Calculated properties

V_Si near the nitrided SiO₂/4H-SiC interface on the polar faces, 3.2 Å into the 4H-SiC from interface 1, the Si face, (0001), of 4H-SiC against nitrided SiO2, at a site bonded to 4 C
functional: r2SCAN
remark: one site in one model; the defect moves or rebonds away from this site; a broken-symmetry spin state; the same calculation in HSE06 missed its lab check
thermodynamic transition level ε(0/-2) relative to the 4H-SiC valence band maximum: 1.48 eV